| crystal | case | theory | result |
|---|---|---|---|
| second transition state in the aqueous cleavage of the Ge-S bond of Ge(OH)3-SGeH3 (a cluster model of sulfur-passivated germanium) by water | 3 further explicit waters, in pure water, associative path; at this point: Ge-S breaks | ωB97M-V/SMD//B3LYP-D4 | Wiberg bond index (WBI) for the Ge-S bond to the departing group 0.16; IAO atomic charge at the Ge centre 1.73 e; partial charge on the leaving sulfur from intrinsic atomic orbital analysis -0.84 e |
| first transition state in the aqueous cleavage of the Ge-S bond of Ge(OH)3-SGeH3 (a cluster model of sulfur-passivated germanium) by HF2⁻ | 3 further explicit waters, etchant at 1 mol/L, associative path; at this point: Ge-F forms | ωB97M-V/SMD//B3LYP-D4 | Wiberg bond index (WBI) for the Ge-S bond to the departing group 0.92; IAO atomic charge at the Ge centre 1.51 e; partial charge on the leaving sulfur from intrinsic atomic orbital analysis -0.46 e; Wiberg bond order of the Ge–F bond being formed 0.14 |